According to RPA, cubic perovskite RbPdF3 has a first-neighbor magnetic coupling in the random-phase approximation (positive for AFM) of 48.13 meV.